Simulation summary

Crystal; Symmetry; Case; Functional; Remark; Result
Be2SnSiSb4; I-4; -; r2SCAN; -; "crystal density 5.13 g cm⁻³; decomposition energy ΔE_d (compound minus competing phases) 29 meV/atom; energy of cohesion 3.21 eV per atom"
BNd; Cmcm; -; r2SCAN; 4f moments left out; magnetization M 0.00 μB/atom
Sb₃Se₄; C2/m; -; r2SCAN+rVV10; -; bulk modulus B_0 32 GPa
CaNb2O6; Pbcn; (311) surface; r2SCAN; -; surface energy σ 0.98 J/m2
Bi₂BrO₄Pr; P4/mmm; (001)-oriented surface; r2SCAN+rVV10; 4f levels left out; ionisation energy 6.94 eV
La₃Pd₄Zn₄; Immm; -; Meep, on r2SCAN; -; "polarization extinction ratio (PER) of the wire grid at 365 nm 26.3 dB; WGP transmittance at 365 nm 66 %"
AgAsHgO₄; Fdd2; -; Meep, on r2SCAN with the gap of HSE06; -; "polarization extinction ratio (PER) of the wire grid at 248 nm 10.2 dB; WGP transmittance at 248 nm 66 %"
Al₄C₅Ti₂; R-3m; (0001)-oriented surface; r2SCAN; -; surface energy σ 1.12 J/m2